First-principles data

PBEsol (partly with r2SCAN force constants) + T-matrix and Boltzmann transport gives Sn on Al's site in AlSb (F-43m) (charge +1, no free-carrier scattering, 1e20 defects/cm³) (remark: the same calculation in r2SCAN missed its lab check on dopants that give free carriers) a lattice thermal conductivity at 300 K with defect scattering from the mass difference only of 26.1 W/m·K.